We ran r²SCAN on a Zn atom (bonded to 3 O and 1 H; to 4 O without the defect; 1.65 Å from the defect) at an O vacancy holding one H (charge -1; as H on metal; the missing O was bonded to 1 In and 3 Zn; nearest metals Zn at 1.9 Å, Zn at 2.0 Å, Zn at 2.1 Å, In at 2.2 Å and Zn at 3.1 Å) in amorphous In-Zn oxide (In:Zn = 1:3) (remark: not checked against measurements; a learned potential made the glass; it may ionize in a larger cell; metals trap two of the electrons, and in HSE06 such forms are almost never as stable as charge +1; without the cell's charged background, about 0.2 eV higher per unit of positive charge; with the core hole its sign may differ) and found that its initial-state Zn 1s binding-energy shift (relative to its element's mean in the defect-free film) is 0.64 eV and its initial-state Zn 1s binding-energy shift (relative to the same atom without the defect) is 0.55 eV. We ran r²SCAN on a Zn atom (bonded to 4 O; 3.82 Å from the defect) at an O vacancy holding one H (charge +1; as H on metal; the missing O was bonded to 2 In and 2 Zn; nearest metals Zn at 2.0 Å, In at 2.1 Å, In at 2.1 Å, Ga at 3.7 Å and Ga at 3.7 Å) in amorphous 5:1:6 indium-gallium-zinc oxide (remark: not checked against measurements; a learned potential made the glass; includes a lasting rearrangement of the glass; without the cell's charged background, about 0.2 eV higher per unit of positive charge; with the core hole its sign may differ) and found that its initial-state Zn 1s binding-energy shift (relative to its element's mean in the defect-free film) is 0.14 eV and its initial-state Zn 1s binding-energy shift (relative to the same atom without the defect) is 0.01 eV. We ran r²SCAN on a Zn atom (bonded to 4 O; 3.61 Å from the defect) at interstitial H (charge +1; as a hydroxyl; nearest metals Zn at 2.4 Å, Zn at 2.5 Å, Zn at 2.5 Å, Ga at 3.0 Å and Zn at 3.0 Å) in amorphous Ga-Zn mixed oxide with a molar Ga-to-Zn ratio of 1:1 (remark: not checked against measurements; a learned potential made the glass; without the cell's charged background, about 0.2 eV higher per unit of positive charge; with the core hole its sign may differ) and found that its initial-state Zn 1s binding-energy shift (relative to its element's mean in the defect-free film) is 0.15 eV and its initial-state Zn 1s binding-energy shift (relative to the same atom without the defect) is 0.02 eV.